First-principles data

glassy Ga₂O₃, O atom (bonded to 3 Ga; to 4 Ga without the defect; 2.61 Å from the defect) at interstitial H (charge -1; as H on metal; nearest metals Ga at 1.5 Å, Ga at 2.5 Å, Ga at 2.8 Å, Ga at 3.0 Å and Ga at 3.2 Å) by r2SCAN meta-GGA (remark: not checked against measurements; a learned potential made the glass; usually not the lowest form at this charge; includes a lasting rearrangement of the glass; without the cell's charged background, about 0.2 eV higher per unit of positive charge; with the core hole its sign may differ) -> O 1s BE shift (initial state only) vs. mean O BE of the defect-free film 0.41 eV, initial-state O 1s core-level shift (CLS) from the same atom's binding energy in the pristine structure 0.20 eV
amorphous In-Ga oxide (In:Ga = 1:1), O atom (bonded to 3 In and 1 Ga; 3.93 Å from the defect) at an O vacancy holding one H (charge -1; as H on metal; the missing O was bonded to 2 In and 1 Ga; nearest metals Ga at 1.5 Å, In at 1.8 Å, In at 2.3 Å, Ga at 3.0 Å and Ga at 3.3 Å) by r2SCAN meta-GGA (remark: not checked against measurements; a learned potential made the glass; it may ionize in a larger cell; metals trap two of the electrons, and in HSE06 such forms are almost never as stable as charge +1; without the cell's charged background, about 0.2 eV higher per unit of positive charge; with the core hole its sign may differ) -> O 1s BE shift (initial state only) vs. mean O BE of the defect-free film 0.63 eV, initial-state O 1s core-level shift (CLS) from the same atom's binding energy in the pristine structure -0.02 eV
amorphous multicomponent oxide with In, Ga and Zn cations in a mole ratio of 1:1:2, O atom (bonded to 3 In and 1 Zn; 2.57 Å from the defect) at an O vacancy (charge 0; the missing O was bonded to 1 In, 1 Ga and 2 Zn; nearest metals Ga at 1.6 Å, In at 1.6 Å, Zn at 2.7 Å, Zn at 2.9 Å and Ga at 3.1 Å) by r2SCAN meta-GGA (remark: not checked against measurements; a learned potential made the glass; with the core hole its sign may differ) -> O 1s BE shift (initial state only) vs. mean O BE of the defect-free film -0.12 eV, initial-state O 1s core-level shift (CLS) from the same atom's binding energy in the pristine structure 0.15 eV
a-InZnO (In:Zn = 1:1), O atom (neighbours Zn at 1.95 Å (which has 4 O), Zn at 1.97 Å (4 O), In at 2.09 Å (6 O), In at 2.47 Å (5 O); 2.95 Å from the defect) at an O vacancy holding one H (charge +1; as H on metal; the missing O was bonded to 1 In and 2 Zn; nearest metals Zn at 1.7 Å, Zn at 1.9 Å, In at 2.2 Å, Zn at 3.3 Å and Zn at 3.5 Å) by r2SCAN meta-GGA (remark: not checked against measurements; a learned potential made the glass; without the cell's charged background, about 0.2 eV higher per unit of positive charge; with the core hole its sign may differ) -> O 1s BE shift (initial state only) vs. mean O BE of the defect-free film 0.15 eV, initial-state O 1s core-level shift (CLS) from the same atom's binding energy in the pristine structure 0.54 eV
a-InZnO (In:Zn = 1:3), O atom (bonded to 4 Zn; 2.84 Å from the defect) at an O vacancy with one H 3.2 Å away (charge -1; as H on metal; the missing O was bonded to 4 Zn; the metals nearest to the vacant site are Zn at 1.5 Å, Zn at 1.6 Å, Zn at 2.0 Å, Zn at 2.7 Å and Zn at 3.2 Å) by r2SCAN meta-GGA (remark: not checked against measurements; a learned potential made the glass; it may ionize in a larger cell; metals trap two of the electrons, and in HSE06 such forms are almost never as stable as charge +1; without the cell's charged background, about 0.2 eV higher per unit of positive charge; with the core hole its sign may differ) -> O 1s BE shift (initial state only) vs. mean O BE of the defect-free film -0.04 eV, initial-state O 1s core-level shift (CLS) from the same atom's binding energy in the pristine structure 0.14 eV
a-GaZnO (Ga:Zn = 5:1), O atom (bonded to 3 Ga; 2.73 Å from the defect) at an O vacancy holding one H (charge -1; as H on metal; the missing O was bonded to 2 Ga and 1 Zn; nearest metals Ga at 1.6 Å, Ga at 1.6 Å, Zn at 2.3 Å, Ga at 2.9 Å and Ga at 3.1 Å) by r2SCAN meta-GGA (remark: not checked against measurements; a learned potential made the glass; metals trap two of the electrons; without the cell's charged background, about 0.2 eV higher per unit of positive charge; with the core hole its sign may differ) -> O 1s BE shift (initial state only) vs. mean O BE of the defect-free film -0.44 eV, initial-state O 1s core-level shift (CLS) from the same atom's binding energy in the pristine structure -0.13 eV
amorphous In-Ga oxide (In:Ga = 2:1), O atom (neighbours Ga at 1.80 Å (which has 4 O), Ga at 1.85 Å (4 O), In at 2.24 Å (6 O); 1.92 Å from the defect) at an O vacancy (charge +2; the missing O was bonded to 3 Ga; nearest metals Ga at 2.2 Å, Ga at 2.5 Å, Ga at 2.6 Å, Ga at 2.8 Å and Ga at 3.1 Å) by r2SCAN meta-GGA (remark: not checked against measurements; a learned potential made the glass; the structure isn't a minimum in HSE06; without the cell's charged background, about 0.2 eV higher per unit of positive charge; with the core hole its sign may differ) -> O 1s BE shift (initial state only) vs. mean O BE of the defect-free film 0.18 eV, initial-state O 1s core-level shift (CLS) from the same atom's binding energy in the pristine structure 0.67 eV
amorphous multicomponent oxide with In, Ga and Zn cations in a mole ratio of 2:1:2, O atom (bonded to 3 In and 1 Zn; 2.93 Å from the defect) at an O vacancy (charge +2; the missing O was bonded to 3 In; nearest metals In at 2.3 Å, In at 2.4 Å, In at 2.5 Å, Zn at 3.2 Å and In at 3.4 Å) by r2SCAN meta-GGA (remark: not checked against measurements; a learned potential made the glass; includes a lasting rearrangement of the glass; without the cell's charged background, about 0.2 eV higher per unit of positive charge; with the core hole its sign may differ) -> O 1s BE shift (initial state only) vs. mean O BE of the defect-free film 0.84 eV, initial-state O 1s core-level shift (CLS) from the same atom's binding energy in the pristine structure 0.41 eV
amorphous multicomponent oxide with In, Ga and Zn cations in a mole ratio of 1:4:1, O atom (bonded to 2 In and 2 Ga; 3.41 Å from the defect) at interstitial H (charge -1; as a hydroxyl; nearest metals Zn at 2.3 Å, Ga at 2.3 Å, In at 2.5 Å, Ga at 2.8 Å and Ga at 3.0 Å) by r2SCAN meta-GGA (remark: not checked against measurements; a learned potential made the glass; metals trap two of the electrons, and in HSE06 such forms are almost never as stable as charge +1; without the cell's charged background, about 0.2 eV higher per unit of positive charge; with the core hole its sign may differ) -> O 1s BE shift (initial state only) vs. mean O BE of the defect-free film 0.15 eV, initial-state O 1s core-level shift (CLS) from the same atom's binding energy in the pristine structure -0.10 eV
amorphous In-Zn oxide (In:Zn = 2:1), O atom (bonded to 2 In and 2 Zn; 3.78 Å from the defect) at an O vacancy (charge +2; the missing O was bonded to 2 In and 1 Zn; nearest metals In at 2.4 Å, Zn at 2.6 Å, In at 2.8 Å, In at 3.0 Å and In at 3.1 Å) by r2SCAN meta-GGA (remark: not checked against measurements; a learned potential made the glass; without the cell's charged background, about 0.2 eV higher per unit of positive charge; with the core hole its sign may differ) -> O 1s BE shift (initial state only) vs. mean O BE of the defect-free film -0.15 eV, initial-state O 1s core-level shift (CLS) from the same atom's binding energy in the pristine structure -0.22 eV
amorphous In-Zn oxide (In:Zn = 1:5), O atom (bonded to 1 In and 3 Zn; 2.96 Å from the defect) (the higher in shift of 2 such) at an O vacancy (charge +2; the missing O was bonded to 2 In and 2 Zn; nearest metals Zn at 2.3 Å, Zn at 2.4 Å, In at 2.4 Å, In at 2.7 Å and Zn at 2.9 Å) by r2SCAN meta-GGA (remark: not checked against measurements; a learned potential made the glass; without the cell's charged background, about 0.2 eV higher per unit of positive charge; with the core hole its sign may differ) -> O 1s BE shift (initial state only) vs. mean O BE of the defect-free film 0.31 eV, initial-state O 1s core-level shift (CLS) from the same atom's binding energy in the pristine structure 0.30 eV
amorphous In-Zn oxide (In:Zn = 5:1), O atom (neighbours In at 2.12 Å (which has 5 O), In at 2.23 Å (6 O), In at 2.40 Å (6 O), In at 2.43 Å (6 O); 1.73 Å from the defect) at an O vacancy with one H 4.1 Å away (charge +1; as H on metal; the missing O was bonded to 4 In; the metals nearest to the vacant site are In at 2.2 Å, In at 2.3 Å, In at 2.5 Å, In at 2.7 Å and Zn at 2.9 Å) by r2SCAN meta-GGA (remark: not checked against measurements; a learned potential made the glass; without the cell's charged background, about 0.2 eV higher per unit of positive charge; with the core hole its sign may differ) -> O 1s BE shift (initial state only) vs. mean O BE of the defect-free film 0.37 eV, initial-state O 1s core-level shift (CLS) from the same atom's binding energy in the pristine structure 0.51 eV
amorphous In-Ga-Zn oxide (In:Ga:Zn = 3:1:1), O atom (of a hydroxyl; neighbours Zn at 2.05 Å (which has 5 O), In at 2.21 Å (5 O), In at 2.50 Å (7 O); H at 0.979 Å; 0.98 Å from the defect) at interstitial H (charge -1; as a hydroxyl; nearest metals Zn at 2.6 Å, In at 2.9 Å, In at 2.9 Å, Ga at 3.0 Å and In at 3.1 Å) by r2SCAN meta-GGA (remark: not checked against measurements; a learned potential made the glass; it may ionize in a larger cell; metals trap two of the electrons, and in HSE06 such forms are almost never as stable as charge +1; without the cell's charged background, about 0.2 eV higher per unit of positive charge; with the core hole its sign may differ) -> O 1s BE shift (initial state only) vs. mean O BE of the defect-free film -0.32 eV, initial-state O 1s core-level shift (CLS) from the same atom's binding energy in the pristine structure -0.49 eV
amorphous multicomponent oxide with In, Ga and Zn cations in a mole ratio of 3:2:1, O atom (bonded to 2 In and 1 Ga; 3.04 Å from the defect) at interstitial H (charge -1; as a hydroxyl; nearest metals Ga at 2.6 Å, Ga at 2.6 Å, In at 2.6 Å, Ga at 2.6 Å and In at 2.7 Å) by r2SCAN meta-GGA (remark: not checked against measurements; a learned potential made the glass; it may ionize in a larger cell; metals trap two of the electrons, and in HSE06 such forms are almost never as stable as charge +1; without the cell's charged background, about 0.2 eV higher per unit of positive charge; with the core hole its sign may differ) -> O 1s BE shift (initial state only) vs. mean O BE of the defect-free film -0.14 eV, initial-state O 1s core-level shift (CLS) from the same atom's binding energy in the pristine structure -0.22 eV
a-InGaO (In:Ga = 1:2), O atom (bonded to 1 In and 2 Ga; 2.34 Å from the defect) at an O vacancy holding two H (charge +2; as one H on metal and a hydroxyl; the missing O was bonded to 1 In and 2 Ga; nearest metals Ga at 1.9 Å, In at 2.2 Å, Ga at 2.5 Å, Ga at 2.8 Å and Ga at 3.6 Å) by r2SCAN meta-GGA (remark: not checked against measurements; a learned potential made the glass; without the cell's charged background, about 0.2 eV higher per unit of positive charge; with the core hole its sign may differ) -> O 1s BE shift (initial state only) vs. mean O BE of the defect-free film 0.09 eV, initial-state O 1s core-level shift (CLS) from the same atom's binding energy in the pristine structure 0.64 eV
amorphous multicomponent oxide with In, Ga and Zn cations in a mole ratio of 1:2:1, O atom (bonded to 1 In and 2 Ga; to 2 In and 1 Ga without the defect; 3.23 Å from the defect) at an O vacancy (charge +2; the missing O was bonded to 2 In, 1 Ga and 1 Zn; nearest metals Ga at 2.1 Å, In at 2.3 Å, Zn at 2.6 Å, In at 3.1 Å and Zn at 3.3 Å) by r2SCAN meta-GGA (remark: not checked against measurements; a learned potential made the glass; without the cell's charged background, about 0.2 eV higher per unit of positive charge; with the core hole its sign may differ) -> O 1s BE shift (initial state only) vs. mean O BE of the defect-free film -0.12 eV, initial-state O 1s core-level shift (CLS) from the same atom's binding energy in the pristine structure -0.30 eV
InGaZnO₄ (amorphous, quench rate = 270 K/ps), O atom (bonded to 2 In and 1 Ga; 3.19 Å from the defect) at an O vacancy with one H 2.3 Å away (charge -1; as H on metal; the missing O was bonded to 2 In and 2 Zn; the metals nearest to the vacant site are Zn at 1.6 Å, In at 1.8 Å, Zn at 1.9 Å, In at 2.3 Å and Ga at 3.4 Å) by r2SCAN meta-GGA (remark: not checked against measurements; a learned potential made the glass; it may ionize in a larger cell; metals trap two of the electrons, and in HSE06 such forms are almost never as stable as charge +1; without the cell's charged background, about 0.2 eV higher per unit of positive charge; with the core hole its sign may differ) -> O 1s BE shift (initial state only) vs. mean O BE of the defect-free film -0.73 eV, initial-state O 1s core-level shift (CLS) from the same atom's binding energy in the pristine structure 0.07 eV
a-GaZnO (Ga:Zn = 1:1), O atom (bonded to 1 Ga and 2 Zn; 3.46 Å from the defect) at an O vacancy (charge 0; the missing O was bonded to 1 Ga and 3 Zn; nearest metals Zn at 1.4 Å, Zn at 1.8 Å, Zn at 2.1 Å, Ga at 2.2 Å and Ga at 3.5 Å) by r2SCAN meta-GGA (remark: not checked against measurements; a learned potential made the glass; with the core hole its sign may differ) -> O 1s BE shift (initial state only) vs. mean O BE of the defect-free film -0.12 eV, initial-state O 1s core-level shift (CLS) from the same atom's binding energy in the pristine structure 0.28 eV
a-GaZnO (Ga:Zn = 1:2), O atom (bonded to 1 Ga and 3 Zn; 2.97 Å from the defect) at an O vacancy holding one H (charge +1; as H on metal; the missing O was bonded to 1 Ga and 3 Zn; nearest metals Zn at 1.8 Å, Zn at 1.9 Å, Zn at 2.8 Å, Ga at 3.0 Å and Zn at 3.2 Å) by r2SCAN meta-GGA (remark: not checked against measurements; a learned potential made the glass; includes a lasting rearrangement of the glass; without the cell's charged background, about 0.2 eV higher per unit of positive charge; with the core hole its sign may differ) -> O 1s BE shift (initial state only) vs. mean O BE of the defect-free film 0.15 eV, initial-state O 1s core-level shift (CLS) from the same atom's binding energy in the pristine structure -0.03 eV
amorphous multicomponent oxide with In, Ga and Zn cations in a mole ratio of 2:1:3, O atom (bonded to 1 In, 1 Ga and 2 Zn; 3.64 Å from the defect) at an O vacancy holding one H (charge -1; as H on metal; the missing O was bonded to 1 In and 3 Zn; nearest metals Zn at 2.0 Å, Zn at 2.2 Å, In at 2.2 Å, Zn at 2.4 Å and Zn at 3.2 Å) by r2SCAN meta-GGA (remark: not checked against measurements; a learned potential made the glass; it may ionize in a larger cell; metals trap two of the electrons, and in HSE06 such forms are almost never as stable as charge +1; without the cell's charged background, about 0.2 eV higher per unit of positive charge; with the core hole its sign may differ) -> O 1s BE shift (initial state only) vs. mean O BE of the defect-free film 0.13 eV, initial-state O 1s core-level shift (CLS) from the same atom's binding energy in the pristine structure 0.02 eV
a-GaZnO (Ga:Zn = 1:5), O atom (bonded to 1 Ga and 3 Zn; 3.32 Å from the defect) at an O vacancy (charge 0; the missing O was bonded to 4 Zn; nearest metals Zn at 1.6 Å, Zn at 1.7 Å, Zn at 1.7 Å, Zn at 2.0 Å and Zn at 3.1 Å) by r2SCAN meta-GGA (remark: not checked against measurements; a learned potential made the glass; with the core hole its sign may differ) -> O 1s BE shift (initial state only) vs. mean O BE of the defect-free film 0.57 eV, initial-state O 1s core-level shift (CLS) from the same atom's binding energy in the pristine structure -0.07 eV
a-InZnO (In:Zn = 1:2), O atom (bonded to 2 In and 2 Zn; 3.04 Å from the defect) at interstitial H (charge +1; as a hydroxyl; nearest metals Zn at 2.4 Å, Zn at 2.5 Å, Zn at 2.6 Å, In at 2.7 Å and Zn at 3.0 Å) by r2SCAN meta-GGA (remark: not checked against measurements; a learned potential made the glass; without the cell's charged background, about 0.2 eV higher per unit of positive charge; with the core hole its sign may differ) -> O 1s BE shift (initial state only) vs. mean O BE of the defect-free film 0.12 eV, initial-state O 1s core-level shift (CLS) from the same atom's binding energy in the pristine structure 0.02 eV
a-GaZnO (Ga:Zn = 2:1), O atom (bonded to 2 Ga and 1 Zn; 3.42 Å from the defect) at interstitial H (charge +1; as a hydroxyl; nearest metals Ga at 2.3 Å, Zn at 2.6 Å, Zn at 2.6 Å, Ga at 3.0 Å and Zn at 3.3 Å) by r2SCAN meta-GGA (remark: not checked against measurements; a learned potential made the glass; without the cell's charged background, about 0.2 eV higher per unit of positive charge; with the core hole its sign may differ) -> O 1s BE shift (initial state only) vs. mean O BE of the defect-free film 0.12 eV, initial-state O 1s core-level shift (CLS) from the same atom's binding energy in the pristine structure 0.01 eV
amorphous multicomponent oxide with In, Ga and Zn cations in a mole ratio of 1:3:2, O atom (bonded to 2 Ga and 1 Zn; 3.69 Å from the defect) at interstitial H (charge -1; as a hydroxyl; nearest metals Ga at 2.4 Å, Zn at 2.4 Å, In at 2.7 Å, Ga at 3.0 Å and Ga at 3.0 Å) by r2SCAN meta-GGA (remark: not checked against measurements; a learned potential made the glass; metals trap two of the electrons, and in HSE06 such forms are almost never as stable as charge +1; without the cell's charged background, about 0.2 eV higher per unit of positive charge; with the core hole its sign may differ) -> O 1s BE shift (initial state only) vs. mean O BE of the defect-free film -1.18 eV, initial-state O 1s core-level shift (CLS) from the same atom's binding energy in the pristine structure -0.10 eV